DFT results

When substitutional Eu on the Sr site in La4 Sr1 [No. 139] (sublattice concentration 1/5) is calculated with HSEsol (remark: doubtful: the cells may be in different spin or electronic states, so their differences needn't come from the stated change), the density of states within about 0.4 eV of the Fermi energy is 1.135 states/eV per atom.